r2SCAN+U predicts that NiU2O6 in P321 has a m_h* (∥ c) of 46 m0.

r2SCAN+rVV10 gives KSr₂LaSe₄ in P2/m, No. 10 a m_h* along [101̄] of 1.9 m0 and a hole effective mass perpendicular to that direction of 0.91 m0.

r²SCAN gives K4SnO4 in P-1 a hole mass along an axis tilted 15° from [110] of 8.3 m0, a hole mass along an axis tilted 21° from [11̄0] of 12 m0 and a hole effective mass at 14° from the c axis of 16 m0.

r²SCAN gives CaB5O7F3 in Cmc21 a m_h* (∥ c) of 1.6 m0, a m*_h,a of 6.3 m0 and a m_h* along b of 11 m0.

r²SCAN predicts that Na2CuPS4 in I-4 has a hole effective mass in the ab plane of 4.3 m0 and a m_h* (∥ c) of 3.0 m0.

r²SCAN gives YTiF₇ in P2₁/c, No. 14 a m_h* along b of 9.1 m0.

r2SCAN+rVV10 gives NaBr·H2O in Pmma a m*_h,a of 1.6 m0, a m_h* (∥ c) of 2.7 m0 and a m_h* along b of 15 m0.

r2SCAN+rVV10 predicts that Na2BaGeTe4 in I-42m has a hole effective mass in the ab plane of 0.49 m0 and a m_h* (∥ c) of 1.4 m0.

r2SCAN+rVV10 gives K₃Ce₂ScS₆ in C2/m, No. 12 a m_h* along b of 30 m0 and a m*_h,a of 31 m0.

r²SCAN predicts that Sr₃HoRhO₆ in R3̄c, No. 167 has a hole effective mass in the ab plane of 4.9 m0 and a m_h* (∥ c) of 5.5 m0.

r²SCAN predicts that RbPdH₂F₈ in P1̄, No. 2 has a hole mass along an axis tilted 19° from [111̄] of 5.5 m0, a hole mass along an axis tilted 8° from [111] of 7.7 m0 and a hole mass along an axis tilted 13° from [11̄0] of 11 m0.

r2SCAN+rVV10 gives Tl₂PbI₂Br₂ in I4/mmm, No. 139 a hole effective mass in the ab plane of 0.22 m0 and a m_h* (∥ c) of 1.6 m0.

r2SCAN+rVV10 gives CsKTiS₃ in C2/c, No. 15 a hole effective mass at 15° from the c axis of 0.60 m0 and a hole effective mass m_h* at 15° from the (100) normal of 1.2 m0.

r²SCAN predicts that ZnBeSe₂ in R3m, No. 160 has a hole effective mass in the ab plane of 0.42 m0 and a m_h* (∥ c) of 1.7 m0.

r²SCAN predicts that RaSrPdF6 in Aea2 has a m_h* along b of 14 m0 and a m*_h,a of 14 m0.

r2SCAN+U gives NaCr(CO3)(SO4) in P21 a m_h* along [101] of 6.3 m0 and a m_h* along b of 15 m0.

r2SCAN+rVV10 predicts that SrSc₂Se₄ in Pnma, No. 62 has a m*_h,a of 0.28 m0, a m_h* (∥ c) of 1.1 m0 and a m_h* along b of 1.9 m0.

r2SCAN+rVV10 predicts that Y2GeTe4 in C2/m has a hole effective mass at 10° from the c axis of 0.40 m0, a m_h* along b of 0.49 m0 and a hole effective mass m_h* at 10° from the (100) normal of 1.6 m0.

r2SCAN+rVV10 predicts that SrHgBr4 in I41/a has a hole effective mass in the ab plane of 3.3 m0 and a m_h* (∥ c) of 9.0 m0.

r2SCAN+rVV10 gives AgI₄ in P1, No. 1 a hole mass along an axis tilted 19° from [111] of 0.49 m0, a hole effective mass m_h* at 31° from the (100) normal of 2.5 m0 and a hole mass along an axis tilted 19° from [11̄1] of 9.0 m0.

r2SCAN+U+rVV10 gives Cs₃Cd₂MnBr₉ in P3̄m1, No. 164 a hole effective mass in the ab plane of 0.67 m0 and a m_h* (∥ c) of 0.73 m0.

r2SCAN+rVV10 predicts that Tl₃TmSb₂Se₆ in C2/m, No. 12 has a hole effective mass at 14° from the c axis of 0.76 m0 and a hole effective mass perpendicular to that direction of 1.1 m0.

r2SCAN+rVV10 predicts that Rb₃Mg₂Br₂Cl₅ in I4/mmm, No. 139 has a hole effective mass in the ab plane of 4.3 m0 and a m_h* (∥ c) of 2.1 m0.

r2SCAN+rVV10 gives C₁₀H₂₂MgN₄O₁₆P₄ in P1̄, No. 2 a hole mass along an axis tilted 19° from [011̄] of 5.0 m0, a hole effective mass m_h* at 14° from the (100) normal of 6.0 m0 and a hole mass along an axis tilted 15° from [11̄1̄] of 18 m0.